First-principles data

gaseous BiNi(thd)2(hfac)3, of the crystal in space group P21/c, Z = 4 (primitive cell), ordered model of a disordered structure by r2SCAN on an unrelaxed geometry taken from a crystal => E(S = 0) − E(S = 1) 178 kJ/mol
amorphous Ga-Zn oxide (Ga:Zn = 5:1), O atom (neighbours Ga at 1.88 Å (which has 4 O), Ga at 1.88 Å (5 O), Ga at 2.05 Å (6 O)), defect-free, quenched sample 2, rearranged to a lower form, 1 eV broadening, energy scale calibrated to ZnO's measured peak by r2SCAN with half a core hole (remark: such values missed their lab check; a learned potential made the glass) => onset energy of the oxygen K-edge NEXAFS spectrum at the 0.25 Mb level 532.79 eV, centroid energy of the O K-edge absorption spectrum between 528 and 548 eV 539.11 eV, X-ray absorption peak energy Ep (O K edge, 1st of 2 peaks) 536.8 eV, O K-edge XAS peak position (peak 2 of 2) 544.8 eV
AlN(0001) with 75% OH and 25% H2O on the top-layer Al sites, N atom (bonded to 2 C and Hf) of intact adsorbed Hf(NMe2)4, surface coverage 1.00 nm⁻² by PBEsol ΔSCF on r2SCAN+rVV10 geometries (remark: not checked against measurements; the slab has an unscreened polarization field; the surface is metastable, as it has a lower form; at best metastable, as a reacted form is lower) => N 1s binding energy shift relative to N bonded to 2 C and one Hf in gas-phase TDMAH -0.88 eV
wurtzite beryllia (space group P6_3mc, no. 186), Ce_{Be} center, μi = μi(pure element) for every species by r2SCAN with HSE06 band edges (remark: not checked against measurements) => midgap formation energy 5.65 eV, thermodynamically stable charge state at EF = E_VBM + Eg/2 1 e
near-interfacial oxygen vacancy in the SiO2/Ge(001) system, 0.5 Å into the amorphous SiO2 from interface 1, total charge 0, reaction: Si-Ge + H2 → Si-H + H-Ge by r2SCAN meta-GGA (remark: one path at one site in one model; an end point may not be fully relaxed; may include a change elsewhere in the stack; more than one step, with one saddle converged; the path dips below its start; the reactants have a lower arrangement; not checked against measurements) => activation energy of the forward reaction 0.94 eV
Rh(acac)(CO)2 adsorbed on Rh(211) precovered with 5.6 Al per nm², 1.78 nm² cell, acac: acetylacetonate by r2SCAN+rVV10//rev-vdW-DF2 (remark: the same calculation in rev-vdW-DF2 missed its lab check on clean surfaces; it may split as it lands; the slab's lower magnetic state isn't used) => adsorption energy (negative values indicate binding) -6.14 eV
diamond (carbon), Be_{C}–H_{i} center, charge 0, Cs symmetry, local vibrational mode: the highest of 3, an asymmetric C-H-Be stretch by r2SCAN meta-GGA (remark: may depend on the cell's size and k-points) => harmonic vibrational wavenumber 2918 cm-1, wavenumber ν̃ in the harmonic approximation for ²H on the defect's H site 2135 cm-1, harmonic LVM frequency ω with ¹³C instead of ¹²C at one C neighbor 1.10 Å from the defect H atom 2913 cm-1
diamond cubic Si (space group Fd-3m), C on Si's site next to interstitial F, net spin 0 μB at charge +1 and 1 μB at charge 0 by HSE06 hybrid DFT (remark: one charge is never the lowest (negative U); such values missed their lab check) => Franck–Condon relaxation energy in charge state +1 after a vertical transition from charge state 0 0.21 eV, dimensionless Huang–Rhys coupling constant S for the defect relaxing in charge state +1 from its charge 0 geometry 6.4, effective phonon energy at charge +1, +1/0 configuration coordinate 33 meV, effective phonon energy at charge 0, +1/0 configuration coordinate 22 meV, photoluminescence linewidth at 0 K for recombination of a valence-band hole with the defect in charge state 0 0.21 eV
adsorbed CHF3 on a bare monoclinic HfO2 (001) surface, associative (non-dissociative) adsorption at 0.95 nm⁻² by rev-vdW-DF2//r2SCAN+rVV10 (remark: not checked against measurements; the surface is metastable, as it has a lower form; a bond of the surface opens) => E_ads (negative for stable adsorption) -0.42 eV
one additional O atom incorporated in an amorphous W64B20N16 matrix, averaged over cells by r2SCAN meta-GGA (remark: not checked against measurements; a most stable site has a host atom moved to another place, and a lower one may have been missed; a learned potential made the glass) => zero-point correction to the solution energy at the most stable site (from triplet O2 gas) 0.04 eV
gas-phase ion-pair formation e⁻ + Rh(NMe2)3 → Rh(NMe2)2⁻ + NMe2⁺ (rearranged) + e⁻ by B2GP-PLYP-D3(BJ)//ωB97X-D3(BJ) (remark: not checked against measurements; a ground state's spin is unsure) => thermochemical threshold at 0 K 7.61 eV
SiHCl3* → SiHCl2* + Cl* over Si-terminated tetragonal WSi2(112) in the presence of 4.8 CH3 per nm², in-plane cell area 1.24 nm² by harmonic transition-state theory on RPBE//rev-vdW-DF2 (remark: the barrier may be too high, as the path starts above the reactants' lowest state; the layer rearranges into a higher form than its reference, and a lower one may exist; the reactant is unbound in this method, so this means little) => log10 of the forward rate constant in s⁻¹ at 200 °C -16.0, log10 of the forward rate constant in s⁻¹ at 300 °C -11.2, log10 of the forward rate constant in s⁻¹ at 400 °C -7.8
an O vacancy in amorphous In-Ga-Zn oxide (In:Ga:Zn = 2:3:1), 174-atom sample no. 2 by HISS + transition-state theory with r2SCAN prefactors (remark: a learned potential made the glass; not checked against measurements; corrected for the glass's own relaxation) => trap-limited defect diffusivity at 100 °C as log10(D in cm²/s), EF at the CBM, trapping in charge state 0 -32.2
atomic N adsorbed on fluorinated wurtzite ZnO(0001), with 5.6 bridging F per nm², coverage of 0.92 nm⁻² by r2SCAN+rVV10 (remark: the slab has an unscreened polarization field; a bond of the surface opens) => shortest interfacial N-Zn bond, adsorbate N to substrate Zn 1.92 Å, shortest interfacial N-O bond, adsorbate N to substrate O 1.39 Å
the gas-phase protolysis Ta(NH2)F4 + NH3 → Ta(NH2)2F3 + HF by CCSD(T)//ωB97X-D3(BJ) (remark: the same calculation in ωB97M-V missed its lab check on transition metals' reaction enthalpies) => 298 K reaction enthalpy 68.4 kJ/mol
substitutional Cl on the O site in amorphous Ga-Zn-O (Ga:Zn = 1:5), avg. over sites by HSE06 (relaxed in HSE06) (remark: a learned potential made the glass; not checked against measurements) => Fermi level, counted upwards from the conduction band minimum, at which the ion takes two electrons and parts into a neutral O vacancy and a distant ion (charge +1) 0.15 eV
rutile stannic oxide, Ti_{Sn} center, total magnetic moment 1 μB for q = +1 and 0 μB for q = 0 by DD-r2SCAN => (+1/0) level relative to the valence band maximum 0.93 eV, (+1/0) level's depth below the conduction band minimum 3.06 eV
surface reaction MoO2Br2_ads → MoOBr2_ads + O_ads on Mo(321) with 10.8 × 10¹⁴ cm⁻² of preadsorbed O, in-plane cell area 1.11 nm² by RPBE//rev-vdW-DF2 (remark: the layer rearranges into a higher form than its reference, and a lower one may exist; the barrier may be too high, as the path starts above the reactants' lowest state; the saddle has no imaginary mode on a rigid slab; the surface itself rearranges) => forward barrier Ea,fwd, referenced to the adsorbed reactant 0.88 eV
W (wolfram) (space group Im-3m, no. 229), adsorbed atomic O on the (110) surface, O line density of one atom per 8.2 Å of ledge, unreconstructed vicinal (5 4 -1) face with ledges along [1-11] and terraces 11.6 Å across by DFT (PBEsol) (remark: the same calculation in r2SCAN+rVV10 missed its lab check) => energy gain on moving from the preferred terrace site to the preferred step site (positive if more stable at the step) 0.28 eV, ΔE_step per unit step length (O, terrace → step) -34 meV/Å, log10 of the step-to-terrace site occupancy ratio (most stable site of each, dilute Boltzmann estimate at 25 °C) 4.7, log10 of the step-to-terrace site occupancy ratio (most stable site of each, dilute Boltzmann estimate at 200 °C) 2.9, log10 of the step-to-terrace site occupancy ratio (most stable site of each, dilute Boltzmann estimate at 400 °C) 2.1
monoclinic zirconium oxide, La_{Zr}–N_{O} center, most favourable atomic arrangement for each defect charge by HSE06 hybrid DFT (remark: the supercell may bias an open shell's anisotropy; not checked against measurements) => algebraically smallest eigenvalue of Pij, the elastic dipole tensor, in the +3 charge state with EF at the valence-band edge (positive if the crystal expands) 17.9 eV, intermediate principal value of the elastic dipole tensor (positive = expansive) for charge state +3, Fermi level at the VBM 25.5 eV, largest eigenvalue of the defect force-dipole tensor at charge +3, with the Fermi level at the valence band edge (positive when the defect expands the lattice) 32.7 eV
ordered In0.25Al0.75As (space group P-43m, no. 215), Na_{In} center, ordered phase of the alloy by HSE06 hybrid DFT (remark: this charge state isn't settled) => nearest-neighbor Na-As distance (charge state +1) 2.78 Å, off-centre displacement of the Na atom at charge +1 0.07 Å
amorphous InZnO_x (In/Zn = 5/1), O atom (bonded to 4 In; 3.54 Å from the defect) at an O vacancy with one H 3.4 Å away (charge -1; as H on metal; the missing O was bonded to 3 In and 1 Zn; the metals nearest to the vacant site are In at 1.7 Å, In at 2.0 Å, In at 2.4 Å, In at 2.5 Å and Zn at 3.7 Å) by r2SCAN meta-GGA (remark: such values missed their lab check; a learned potential made the glass; the structure isn't a minimum in HSE06; it may ionize in a larger cell; metals trap two of the electrons, and in HSE06 such forms are almost never as stable as charge +1) => NQCC C_Q for ¹⁷O 3.18 MHz, asymmetry ηQ of the quadrupole coupling tensor 0.27
ZrSiO4 (space group I41/amd), interstitial Cl by r2SCAN with HSE06 band edges (remark: a lower state may be missing; the carriers may be the host's own; a charge may not be stable; a further charge may be stable) => lowest stable charge state -2 e
cristobalite-like germanium(IV) selenide (space group I-42d, no. 122), Bi_{Se} center by DD-RSH-CAM => nearest-neighbor Bi-Ge distance (charge state -1) 2.62 Å, off-centre displacement of the Bi atom at charge -1 0.47 Å